Computed values

When Mg3NiO4 (space group Cmcm) is calculated with r2SCAN+U, the volume is 11.0 A^3/atom.